CHC/Ru(10-15) by rev-vdW-DF2 -> shortest C-Ru distance (adsorbate C, surface Ru) 2.02 Å, C–C bond distance in the adsorbate 1.42 Å, C-H bond length of the adsorbed species 1.10 Å
aqueous [Cu(H2NSO3)(H2O)3], roughly tetrahedral, singlet, ligand bound by 1 amide N; ligand, in any protonation state: sulfamate by B3LYP-D4/C-PCM with 12 explicit outer waters -> mean bond length from Cu to the ligand's amide N 2.025 Å, average Cu–OH₂ bond length 2.202 Å, total number of HBs donated to the outer solvating waters 7, number of H-bonds accepted by the solute from the outer waters 7
aqueous cleavage of the Si-H bond of Si(SiH3)(PH2)(OH)-H (a cluster model of silicon with phosphorus) by water, associative reaction in pure water with 3 more waters included explicitly by ωB97M-V/SMD//B3LYP-D4 (remark: this method missed its lab check) -> E<sub>el</sub>(reactant complex) − E<sub>el</sub>(separated reactants) -29.4 kJ/mol, ΔE<sub>elec</sub> of TS1 (Si–O formation, 2 H transfers) vs. separated reactants 37.6 kJ/mol, electronic energy of the adduct intermediate relative to the separated reactants 31.3 kJ/mol, electronic energy change from the separated reactants to the second transition state, in which the Si–H bond is cleaved and H is transferred 60.9 kJ/mol, electronic energy change from the isolated reactants to the product complex -87.5 kJ/mol
a free-standing (001) film of 2 cation layers cut from polar orthorhombic (Pca21) Hf0.5Zr0.5O2, polar axis c, Hf and Zr in alternate planes, with 2 H2O taken up on each face and 1 × (H⁺ taken off on the positive face and H⁺ added on the negative face) per 26 Å² cell by LDA on r²SCAN+rVV10 geometries (remark: not checked against measurements; sensitive to the arrangement of H) -> vacuum level step across the film (positive-polarization side minus negative-polarization side) -0.17 eV